First-principles data

Crystal; Space group; Method; Formation energy [eV per atom]
KZr3F13; R-3m; r2SCAN+rVV10; -3.95
ZnNiRuO4; Imma; r2SCAN+U; -1.38
YBiHfO5; Pna2_1; r2SCAN+rVV10; -3.04
BaMn2PN; I4mm; r2SCAN; -0.80
NiSb2Te5; C2/m; r2SCAN+rVV10; -0.12
In2Ge2S3; R-3m; r2SCAN+rVV10; -0.51
Sn2Ge; R-3m; r2SCAN; 0.24
AlTaO4; I4_1/a; PBEsol; -2.95
CoInSn2; Cmcm; r2SCAN; 0.04
Ti2VO6; Cc; r2SCAN+U; -3.01
GeSeS; Cc; r2SCAN+rVV10; -0.35
HoMnPS; P2_1/m; r2SCAN+rVV10; -1.50